Simulation summary

Calculations on holes in Mg4Te3S [Pmm2] with r2SCAN with spin–orbit coupling yield a S (600 K, doping 1e+18 cm⁻³) of 608 μV/K, a S (600 K, doping 1e+19 cm⁻³) of 409 μV/K, a S (600 K, doping 1e+20 cm⁻³) of 212 μV/K and a S (600 K, doping 1e+21 cm⁻³) of 58 μV/K.
Calculations on W2NiB2 [Immm] with r2SCAN yield a critical temperature for superconductivity with Coulomb parameter μ* = 0.10 of 0.00 K and a critical temperature for superconductivity with Coulomb parameter μ* = 0.16 of 0.00 K.
With HSE06 with spin–orbit coupling, we obtain for n-type carriers in Al4MgO7 [C2/c] a S (300 K, doping 1e+18 cm⁻³) of -378 μV/K, a S (300 K, doping 1e+19 cm⁻³) of -190 μV/K and a S (300 K, doping 1e+20 cm⁻³) of -57 μV/K.
Calculations on Hf5Sn4 [P63/mcm] with r2SCAN yield a root mean square atomic displacement (Hf, ∥ c, 298 K) of 0.072 Å, a root-mean-square displacement of hafnium perpendicular to the c axis at 298 K of 0.075 Å, a root mean square atomic displacement (Sn, ∥ c, 298 K) of 0.074 Å and a root-mean-square displacement of tin perpendicular to the c axis at 298 K of 0.072 Å.